First-principles data

1. GeInPb2S5 (Cmc21): r²SCAN quadrupole coupling size (Ge) 33.2 MHz, highest NQR line (Ge) 5.51 MHz
2. NaLiGa2Si4O12 (C2): r²SCAN quadrupole coupling size (Li) 0.082 MHz, highest NQR line (Li) 0.042 MHz
3. DySI (Pmmn): r²SCAN+rVV10 quadrupole coupling size (I) 183 MHz, highest NQR line (I) 54.4 MHz
4. CsRbHfTe3 (C2/c): r²SCAN+rVV10 quadrupole coupling size (Rb) 10.6 MHz, highest NQR line (Rb) 5.51 MHz, field gradient Vzz (Hf) -10.1 ×10²¹ V/m², field gradient's asymmetry (Hf) 0.68, quadrupole coupling size (Hf) 820 MHz, highest NQR line (Hf) 167 MHz
5. SrCaMg2Au4 (R-3m): r²SCAN quadrupole coupling size (Ca) 1.69 MHz, highest NQR line (Ca) 0.362 MHz, field gradient Vzz (Mg) 2.42 ×10²¹ V/m², field gradient's asymmetry (Mg) 0.00, quadrupole coupling size (Mg) 11.7 MHz, highest NQR line (Mg) 3.50 MHz
6. NSc2Zr (Immm): r²SCAN quadrupole coupling size (Zr) 66.5 MHz, highest NQR line (Zr) 19.9 MHz, field gradient Vzz (N) -1.56 ×10²¹ V/m², field gradient's asymmetry (N) 0.35, quadrupole coupling size (N) 0.769 MHz, highest NQR line (N) 0.644 MHz
7. LaMnSe3 (Pnma): r²SCAN quadrupole coupling size (Mn) 14.4 MHz, highest NQR line (Mn) 4.04 MHz
8. CuMnCrS4 (Imma): r²SCAN quadrupole coupling size (Mn) 6.95 MHz, highest NQR line (Mn) 1.98 MHz, field gradient Vzz (Cr) 1.04 ×10²¹ V/m², field gradient's asymmetry (Cr) 0.91, quadrupole coupling size (Cr) 3.76 MHz, highest NQR line (Cr) 2.13 MHz